DFT results

PBEsol on HSE06 geometries run on monoclinic hafnium(IV) oxide (space group P21/c), defect pair of a Mg-for-Hf substitution and a Cu interstitial, charge +2, spin 1/2, about C1 symmetry, nucleus: Hf with 7 O at 2.03 to 2.26 Å, 2.12 Å from the atom with the most spin (remark: hardly checked against measurements for such a metal; the isotropic part lacks core polarization) finished: Hf-177 isotropic HFCC = -14.5 MHz, ¹⁷⁷Hf dipolar HFC A_dip (A∥ = A_iso + 2A_dip) = -0.39 MHz